First-principles data

compound  space group  method  calculated band gap [eV]
NbCo5  Cmmm  DFT (PBEsol)  0.00